Simulation summary

Within RPBE on r²SCAN geometries, Na migration by the vacancy mechanism in CuAl2 (I4/mcm) (on Al's site, paired with a vacancy of Al) (remark: not checked against measurements; an upper bound; activation energies built on it missed their lab check) is found to have a migration barrier (within the (110) plane) of 1.39 eV, a upper bound on the migration barrier (in all three dimensions) of 1.58 eV and a top of the highest hop in which the guest moves (above the lowest guest-vacancy pair) of 0.97 eV.